Calculated properties

According to r2SCAN+U, Mn1 Mo1 Nb1 O6 (P42nm, tetragonal) has a ratio of bulk modulus to shear modulus of 2.30, a longitudinal wave velocity of 7.19 km s⁻¹, a shear sound velocity of 3.77 km s⁻¹, an average sound speed v_avg of 4.22 km s⁻¹, a TD of 555 K and a minimum lattice thermal conductivity of 1.6 W/(m K). At the r²SCAN level, the 119Sn Mössbauer spectrum of As1 C2 Sn1 Ti4 (P-6m2, hexagonal) shows a Sn IS vs. CaSnO3 or SnO2 of 2.05 mm/s, a QS(Sn) of 2.57 mm/s, a tin electric field gradient (Vzz) of -31.0 ×10²¹ V/m² and a Sn-site field-gradient asymmetry parameter of 0.00. According to r²SCAN, S4 Sb1 Sc6 (Cmcm, orthorhombic) has an imaginary dielectric function ε2 (interband only) at 0.5 eV of 79, an imaginary dielectric function ε2 (interband only) at 0.75 eV of 49, an imaginary dielectric function ε2 (interband only) at 1 eV of 32, an imaginary dielectric function ε2 (interband only) at 1.25 eV of 27, an imaginary dielectric function ε2 (interband only) at 1.5 eV of 20 and an imaginary dielectric function ε2 (interband only) at 2 eV of 7.6. At the HSE level, SrMnBr4 (Cccm) shows a magnitude of the largest Mn magnetic moment within atomic spheres of 4.58 μB.